Computed values

When CuAu-ordered CuAlSe2 is calculated with rVV10 (remark: without LO-TO splitting), the highest optical phonon frequency at Γ is 353 1/cm.
When HfCuGeSi (P4/nmm) is calculated with DFT-LDA, the heat of formation is -0.52 eV atom⁻¹.
When scheelite-type ZrSiO4 (biaxial ε∥ = +0.8%, (001) plane) is calculated with rigid-ion Morse (force field), the E_strained − E_unstrained is 2.390 meV atom⁻¹ and the mean in-plane stress σ∥ (positive = tensile) is 4.748 GPa.
We ran DD-r²SCANH on In4S4TeSe (Imm2) and found that its calculated band-gap energy is 3.06 eV.
We ran SevenNet-l3i5 (machine-learned potential) on ordered Si0.25Ge0.75 (I-42d) and found that its average volume per atom is 22.8 A^3/atom.
When zinc-blende AlP (F-43m) (+3.6% uniaxial strain along [111]) is calculated with r²SCAN+D3(BJ)-ATM, the E_strained − E_unstrained is 13.11 meV atom⁻¹ and the σ (uniaxial, tension positive) is 5.739 GPa.
We ran r2SCAN meta-GGA on Hf2InN (R-3m) and found that its lowest zone-center optical phonon frequency (negative if imaginary) is 83.15 1/cm.
When orthorhombic GeS (Pnma) is calculated with rVV10 (remark: without LO-TO splitting), the highest optical phonon frequency at Γ is 308 1/cm.
We ran DFT (PBEsol) on Cu3TaS2Te2 (Cmm2) (-3% uniaxial strain along [010]) and found that its low-frequency dielectric constant is 8.9.
We ran rVV10 on NbMoSeTe3 (P3m1) (biaxial ε∥ = +1.5%, (0001) plane) and found that its average volume per atom is 26.6 A^3/atom.
We ran MACE-MPA-0 (machine-learned potential) on La3Y3Zn3Mg2Al (Imm2) (remark: without LO-TO splitting) and found that its highest optical phonon frequency at Γ is 211 1/cm.
When SnCd4Se5 (I-4) is calculated with HSE06 hybrid DFT (remark: without LO-TO splitting), the highest optical phonon frequency at Γ is 178 1/cm.
We ran HSE06 hybrid DFT on Cr5Ta (P6/mmm) and found that its average volume per atom is 12.8 A^3/atom.
When Bi4Te4SeS (P2/m) is calculated with SevenNet-0+D3(BJ) (machine-learned potential), the heat of formation is -0.34 eV atom⁻¹.
When SrCaPt2Ga (Imm2) is calculated with SevenNet-0 (machine-learned potential), the heat of formation is -0.92 eV atom⁻¹.
When V3Pd2 (I4/mmm) is calculated with PET-OMat-S (machine-learned potential), the average volume per atom is 14.2 A^3/atom.